DFT results

I2LaN2Sb (#25), at 2 GPa
functional: vdW-DF
remark: doubtful
density of states N(E) averaged over approximately EF ± 0.2 eV: 0.449 states/eV per atom